Calculated properties

HSE06 ΔSCF predicts that an Al atom (bonded to 5 O at 1.86 to 1.96 Å; 2.5 Å into the amorphous Al2O3 from the interface) in a stack of β-Ga$_{2}$O$_{3}$(-201) capped with amorphous Al$_{2}$O$_{3}$ (remark: atoms' shifts narrowly missed their lab check; one small model of the interface; the glass has partly ordered; the frozen core made Al's shifts 12% off in test molecules) has a ΔBE(Al 2p) vs. the amorphous Al$_{2}$O$_{3}$ interior mean of 0.48 eV.
PBEsol ΔSCF on r2SCAN geometries gives P on Al's site in wurtzite AlN in P63mc (charge -2, atom: Al with 5 N at 1.93 to 2.07 Å, 4.6 Å from the defect) (remark: such values missed their lab check, which had only other elements) an E$_{B}$(Al 2p) − E$_{B}$(Al 2p, perfect crystal) of -0.95 eV.
PBEsol ΔSCF on r2SCAN geometries predicts that an Al atom (bonded to 3 O at 1.74 to 1.83 Å and 1 Pt at 2.46 Å; 2.3 Å into the amorphous Al2O3 from the electrode's outer plane) in a stack of amorphous Al$_{2}$O$_{3}$ layer contacted on both sides by Pt(111) (remark: atoms' shifts narrowly missed their lab check; one small model of the interface; the shift's zero is unsure by a few tenths of an eV; the frozen core made Al's shifts 12% off in test molecules) has an Al 2p binding energy shift relative to the average in amorphous Al$_{2}$O$_{3}$ at 3 to 5.5 Å from the metal of -0.41 eV, an initial-state Al 2p CLS relative to the average line 3 to 5.5 Å into the amorphous Al$_{2}$O$_{3}$ from the metal of 0.13 eV and a final-state term of ΔE$_{B}$(Al 2p) relative to the mean line 3–5.5 Å from the metal in a-Al$_{2}$O$_{3}$ of -0.54 eV.
HSE06 ΔSCF gives an Al atom (bonded to 4 O at 1.75 to 1.85 Å; 3.6 Å from the defect's centre; 1.5 Å into the amorphous Al2O3 from the interface) at interstitial H (charge +1; 4.0 Å into the amorphous Al2O3 from the interface) in a stack of bilayer of a-Al$_{2}$O$_{3}$ on top of a-SiO$_{2}$ (remark: atoms' shifts narrowly missed their lab check; one small model of the interface; the frozen core made Al's shifts 12% off in test molecules) a defect-induced shift in the Al 2p binding energy of the same atom of 0.54 eV.